DFT results

r²SCAN+rVV10//rev-vdW-DF2 predicts that SiBrCl$_{3}$(a) → SiBrCl$_{2}$(a) + Cl(a) on the Si-terminated (110) face of Mo$_{3}$Si (remark: the same calculation in rev-vdW-DF2 missed its lab check; DFT didn't follow the whole path) has an energy of the activated complex relative to the reactant in the gas phase of -0.27 eV.
RPBE gives fcc Co(111) an E$_{vac}$ − E$_{F}$ of 4.82 eV.
RPBE//rev-vdW-DF2 gives the reaction AlH(CH3)Br* → AlHBr* + CH3* on Al/Sc-terminated Al3Sc(111) (remark: this method puts whole depositions too far uphill) a reaction energy for separately adsorbed reactants and products of 0.17 eV.
RPBE//rev-vdW-DF2 predicts that Pd$_{3}$B [Pnma] (remark: not checked against measurements; counts from a falsely ferromagnetic state of an element) has a ΔG$_{f}$(200 °C), harmonic approximation of -0.281 eV per atom, a ΔG$_{f}$(300 °C), harmonic approximation of -0.284 eV per atom and a ΔG$_{f}$(400 °C), harmonic approximation of -0.287 eV per atom.
ωB97X-D3(BJ) gives the TS of the protolysis MoF$_{6}$(g) + HN(CH$_{3}$)$_{2}$(g) → Mo(N(CH$_{3}$)$_{2}$)F$_{5}$(g) + HF(g) (on the singlet potential energy surface) a length of the developing hydrogen–fluorine bond of 1.02 angstrom and a Mayer bond order between the bond-forming H and F atoms of 0.72.
ωB97X-D3(BJ) predicts that the reactant complex of the gas-phase reaction Ru(C2H5)Cp(CO)2 + C6H5OH → Ru(OC6H5)(C2H5)(CO)2 + CpH (singlet; second reactant: a molecular model of a phenolic hydroxyl; surface modeled: an oxidised carbon mask, or a resist) has a hydrogen–carbon distance for the bond that the reaction forms of 4.00 angstrom and a H–C Mayer BO (bond made in the reaction) of 0.00.
harmonic transition-state theory on RPBE//rev-vdW-DF2 predicts that direct dissociation of SiC* to adsorbed C and adsorbed Si over Ru(0001) has a log10(k$_{f}$/s⁻¹) at 200 °C of 8.5, a log10(k$_{f}$/s⁻¹) at 300 °C of 9.2, a log10(k$_{f}$/s⁻¹) at 400 °C of 9.7 and a log10 of the site-normalized backward rate constant in s⁻¹ at unit coverages, 300 °C of 7.4.
CCSD(T)-corrected RPA+rSE//r²SCAN+rVV10 gives MeOH adsorbed on Si(100)-(2×1), with one H on each dimer atom (adsorbed as the whole molecule, 0.85 per square nanometre) (remark: not checked against measurements) an E$_{ads}$ (negative for stable adsorption) of -0.28 eV.
r²SCAN ΔSCF on r²SCAN+rVV10 geometries predicts that a C atom (bonded to 4 C) of intact adsorbed tBuCOOH on Mo(110)-(2×1) with 0.5 ML of O in threefold hollow sites (θ = 0.89 nm⁻²) (remark: its lab check passed, but had no case like this; the hole is probably overscreened in this small cell) has a C 1s core-level binding energy (CLBE, Fermi-level reference, aligned to one measured peak) of 285.87 eV.
LAK predicts that LaNi$_{2}$AsN [Cmcm] (r²SCAN meta-GGA geometry, axes labelled b, c, a from longest to shortest) has a specific Sharvin conductance, (001) plane of 0.528 ×10¹⁵ S/m², a specific Sharvin conductance, (100) plane of 0.550 ×10¹⁵ S/m², a specific Sharvin conductance, (010) plane of 0.398 ×10¹⁵ S/m², a specific Sharvin conductance, (110) plane of 0.546 ×10¹⁵ S/m², a specific Sharvin conductance, (101) plane of 0.544 ×10¹⁵ S/m² and a specific Sharvin conductance, (011) plane of 0.524 ×10¹⁵ S/m².
r²SCAN predicts that an In atom (bonded to 6 O; 2.54 Å from the defect) at interstitial H (charge +1; as a hydroxyl; nearest metals Zn at 2.3 Å, Zn at 2.4 Å, Zn at 2.5 Å, In at 2.5 Å and In at 2.7 Å) in InGaZnO$_{4}$ in the amorphous state (remark: not checked against measurements; a learned potential made the glass; without the cell's charged background, about 0.2 eV higher per unit of positive charge; with the core hole its sign may differ) has an initial-state In 1s core-level binding energy shift relative to the In average in the defect-free film of -0.01 eV and an In 1s BE shift (initial state only, same atom, defective minus pristine) of 0.07 eV.
LC-ωPBE-D3(BJ)/SMD//B3LYP-D4 with no outer waters gives the aqueous conversion of [MoO2(C6H5O)(OH)(H2O)2] (distorted octahedral, singlet, ligand bound by 1 phenolic O) to [MoO2(C6H6O)(OH)2] (trigonal bipyramidal, singlet, ligand bound by 1 phenolic OH) (balanced by liquid water; ligand, in any protonation state: phenolate) (remark: not checked against measurements) a ΔG⦵ at 25 °C of 1.1 kJ/mol.
r²SCAN+rVV10 gives the reaction AsH3(g) → AsH2* + H* (dissociative adsorption; AsH2 goes to the Si atom and H to the Ge atom) at the two atoms of one dimer (bare Si and bare Ge) on unpassivated, adsorbate-free Si(001) surface, 2×1 (cell cross-section 2.36 nm² parallel to the surface) a ΔZPE‡ (transition state minus adsorbed state) of -0.09 eV, a ZPE correction to the transition state energy, referenced to the separated reactants of -0.02 eV, a change in zero-point energy on adsorption, before reaction of 0.07 eV and a change in the product's energy relative to the separated reactants on including ZPE of 0.06 eV.
vdW-DF2 predicts that Et2O adsorbed on bare Cu(111) (coverage 1.14 per nm², intact) (remark: the same calculation in r2SCAN+rVV10 missed its lab check) has an E$_{ads}$ (negative for stable adsorption) of -0.42 eV.
HSE06 on r²SCAN geometries predicts that a Ga atom (bonded to 4 O; 2.93 Å from the defect) at an O vacancy holding one H (charge +1; as H on metal; the missing O was bonded to 1 In, 1 Ga and 2 Zn; nearest metals Zn at 1.9 Å, Zn at 1.9 Å, In at 2.3 Å, Ga at 2.9 Å and Ga at 3.6 Å) in amorphous In-Ga-Zn oxide (In:Ga:Zn = 1:1:2) (remark: such values missed their lab check; a learned potential made the glass) has a gallium-71 quadrupolar coupling C_Q of 33.3 MHz.
r²SCAN-D4//ωB97X-D3(BJ) predicts that the electron-impact fragmentation of TiCl$_{4}$(CO) gas into the cation TiCl$_{3}$(CO)⁺ and the atomic anion Cl⁻ (remark: not checked against measurements) has a thermochemical threshold at 0 K of 7.88 eV.
HSE06 on r²SCAN+rVV10 geometries gives a bilayer of α-In2Se3-type Ga2Se3 (fourfold side down) in AbBcA CbBaC stacking (sites lettered from the bottom, anions in capitals) (remark: not checked against measurements) a VB maximum at 0.32 of the Γ-to-M segment (upper vacuum level set to zero) of -6.625 eV, a contribution of layer 1 from the bottom to the valence band maximum of 0.00 %, a contribution of layer 2 from the bottom to the valence band maximum of 100 %, a conduction band edge at Γ with respect to the vacuum level above the slab of -6.052 eV, a fraction of the CBM state localized on layer 1 from the bottom of 96 % and a fraction of the CBM state localized on layer 2 from the bottom of 4 %.
r²SCAN-D4//PBE0-D3(BJ) gives the gas-phase reaction GaH2(NMe2) → GaH(NMe2) + H (remark: not checked against measurements) a bond-breaking enthalpy at 298 K of 333.1 kJ/mol.
CCSD(T)//ωB97X-D3(BJ) gives gaseous SiH2(OMe2) (name: (dimethyl ether)dihydridosilicon) (remark: not checked against measurements) a vertical ionisation energy (VIE) of 7.67 eV, an adiabatic ionisation energy of 6.88 eV, an electron affinity (adiabatic, anion in loosely held pieces) of 0.46 eV and a vertical photodetachment energy of the anion (loosely associated fragments) of 1.28 eV.
HSE gives lanthanum on the hafnium site in HfZrO$_{4}$ [Cmmm] (remark: a lower state may be missing; the carriers may be the host's own; a charge may not be stable; a further charge may be stable; not checked against measurements) a highest stable defect charge state of 1 e.
r²SCAN+rVV10 predicts that the reaction Hf-N + H2O → Hf-OH + H-N of one molecule with one Hf-N bond in Hf$_{2}$Si$_{2}$O$_{5}$N$_{2}$ in the amorphous state (cleavage of one 2.01 Å bond chosen for a low-lying transition state, between an attacked Hf bonded to 3 O and 2 N and a leaving N bonded to 4 Hf at 96°, 103° and 151° to the cleaved bond) (remark: not checked against measurements; a learned potential made the glass; other bonds change too; the search is unsure in glasses with a metal) has a relative energy ΔE of the reactant complex (free gas + empty glass = 0) of -0.87 eV.
r²SCAN+rVV10//rev-vdW-DF2 predicts that the Rh(111) surface reaction step RhCl(CO)$_{2}$(s) + BH$_{2}$(s) → Rh(CO)$_{2}$(s) + BH$_{2}$Cl(s), with (s) denoting an adsorbed surface species (remark: this method puts whole depositions too far uphill; the slab's lower magnetic state isn't used) has a reaction energy for separately adsorbed reactants and products of 0.13 eV.
r²SCAN+rVV10 predicts that La-doped wurtzite Al$_{0.67}$Sc$_{0.33}$N with La on 16.7% of cation sites ((0001) thin film under +1% biaxial strain, one quasirandom Al$_{24}$Sc$_{16}$La$_{8}$N$_{48}$ supercell) (remark: this method missed its lab check) has a thickness-extensional coupling factor squared, k_t² of 15.4 %.
r²SCAN predicts that a Ga atom (bonded to 5 O; 3.51 Å from the defect) at interstitial H (charge -1; as a hydroxyl; nearest metals Ga at 2.6 Å, In at 2.7 Å, In at 2.8 Å, In at 2.9 Å and Zn at 2.9 Å) in In-Ga-Zn oxide (amorphous, 1:4:1 metal atomic ratio) (remark: such values missed their lab check; a learned potential made the glass; metals trap two of the electrons, and in HSE06 such forms are almost never as stable as charge +1; includes a lasting rearrangement of the glass; the sign means little, as η is near 1) has a gallium-71 quadrupolar coupling C_Q of -15.1 MHz and a quadrupolar asymmetry parameter η$_{Q}$ of 0.95.
optB88-vdW//rev-vdW-DF2 gives layer of F adatoms on the (110) surface of CoSi$_{2}$ with mixed Co-Si termination (1.21 nm² of surface per periodic cell) (remark: not checked against measurements; the surface itself rearranges) a mean formation energy per adsorbate at 9.9 per nm², against F$_{2}$(g) of -3.84 eV and a mean formation energy per adsorbate at 13.2 per nm², against F$_{2}$(g) of -3.76 eV.
r²SCAN gives N on O's site in amorphous In-Ga-Zn oxide (In:Ga:Zn = 10:1:1) (at an O site originally bonded to Ga at 1.83 Å, Zn at 1.94 Å, In at 2.13 Å) (remark: a learned potential made the glass; not checked against measurements, and a related check on crystals missed; a single hole may be bound too weakly; one site in one model; may include the glass's own relaxation) a correlation energy U of 0.81 eV.
r²SCAN-D4/SMD//B3LYP-D4 predicts that the aqueous cleavage of the Si-N bond of SiF3-N(SiH3)2 (a cluster model of silicon nitride) by HF (3 further explicit waters, etchant at 1 mol/L, associative path) (remark: this method missed its lab check) has a reactant-complex free energy at 25 °C, referenced to the free reactants of 30.2 kJ/mol, a ΔG(separated reactants → TS1) for Si-F formation with 2 H transfers at 25 °C of 30.6 kJ/mol, a Gibbs free energy at 25 °C of adduct intermediate Int1 referenced to the infinitely separated reactants of -4.1 kJ/mol, a relative Gibbs energy of TS2 (hydrogen transfer, 25 °C, separated reactants as zero) of 14.9 kJ/mol, a ΔG(separated reactants → adduct Int2) at 25 °C of 0.5 kJ/mol and a relative Gibbs energy of the third transition state (Si-O bond formation, 25 °C, separated reactants = 0) of 15.5 kJ/mol.
GGA-PBEsol gives ML GeSe (structure type: SnS) (at +4% strain along the armchair axis with the other axis held, in a form with the polar displacement turned along the zigzag axis, on the polar form's lattice) (remark: not checked against measurements) an energy relative to the polar phase of 84.87 meV per 4-atom cell.
HSE predicts that interstitial Cu in alpha-Ga2O3 [R-3c] has a nearest-neighbour Cu–O distance, charge state +3 of 1.95 angstrom, a nearest-neighbour Cu–O distance, charge state +2 of 1.96 angstrom and a nearest-neighbour Cu–O distance, charge state +1 of 2.06 angstrom.
HSE06-D3(BJ)//r²SCAN+rVV10 predicts that the reaction [C6H6N]* + Hf(NMe2)4 → NMe2* + [C6H6N]Hf(NMe2)3 (Hf(NMe2)4 = tetrakis(dimethylamido)hafnium) at a full inhibitor layer of aniline (bound by aniline + OH* → C6H6N* + H2O; 2.7 per nm²) on amorphous MoO3 with 4.1 OH per nm² (a model of molybdenum's native oxide) (1.46 nm² cell) (remark: not checked against measurements; a structure isn't fully relaxed; one patch of a glass that a learned potential made) has a ΔE, separated reactants → adsorbed products of -1.21 eV.
CCSD(T)//ωB97X-D3(BJ) gives the gas-phase ion-pair formation e⁻ + MoFCl4 → MoFCl3⁺ + Cl⁻ + e⁻ (remark: not checked against measurements; some of this molecule's thresholds have a large triples correction) a thermochemical threshold at 0 K of 7.51 eV.
ωB97X-D3(BJ) predicts that gaseous AsH(iPr) (name: hydrido(isopropyl)arsenic) has a zero-point energy of 2.756 eV.